formula & system & theory & remark & C$_Q$(⁶⁹Ga) [MHz] \\
\hline
hexagonal GaN & hydrogen–vacancy defect pair (H$_\text{i}$–V$_\text{N}$), charge +1, spin 1/2, about Cs symmetry, nucleus: Ga with 4 N at 1.94 to 1.95 Å, 3.12 Å from the atom with the most spin, mean of 2 alike & DD-PBE0 on HSE06 geometries & this charge is never the stable one; the sign means little, as η is near 1 & 5.29 \\